Simulation summary

formula & symmetry & case & theory & result \\
\hline
hexagonal CuSiY & P6$_{3}$/mmc & (10$\bar{1}$2) slab & r2SCAN & surface energy 1.4 J/m² \\
Mg14InBi & P-6m2 & (0001) surface & r2SCAN & surface energy 0.5 J/m² \\
Cs3Mg2H7 & P21/m & - & HSE06 & calculated least direct gap 4.27 eV \\
CaB2C2 & I4/mcm & - & r2SCAN & bulk modulus 142 GPa \\
Rb2MoS4 & Pnma & - & r²SCAN+rVV10 & energy of formation -1.1 eV per atom \\
trigonal Np$_{2}$O$_{2}$S & P$\bar{3}$m1 & - & r2SCAN & net moment 0.0 μB per atom \\
stannite Cu2CdSnS4 & I-42m & temperature: 300, doping: 20 & r2SCAN & complexity factor with 10²⁰ electrons per cm³ at 300 K 0.5; ratio of the best axis's peak power factor with electrons at 300 K to the worst axis's at that doping 1.3; complexity factor with 10²⁰ holes per cm³ at 300 K 3.2; ratio of the best axis's peak power factor with holes at 300 K to the worst axis's at that doping 1.2 \\
hexagonal AlC$_{2}$V$_{3}$ & P6$_{3}$/mmc & - & r2SCAN & energy of formation -0.6 eV per atom \\